Within PBE, Sn6CuAu5 [P-3m1] is found to have a computed band gap of 0.00 eV.

Ni2YbSiGe [I4mm] (sheared by +6.75% between the [100] and [001] axes) was studied in r2SCAN (remark: 4f levels left out), where its computed band gap equals 0.00 eV.